DFT results

Crystal  Space group  Method  Result
Mg3Pd2Sr  No. 191  r2SCAN  density 4.70 g/cm³; energy above competing phases 43 meV/atom; cohesive energy 3.01 eV/atom; states at Fermi level 0.43 per eV per atom
GeHf4Sb7  No. 6  r2SCAN  formation energy -0.48 eV/atom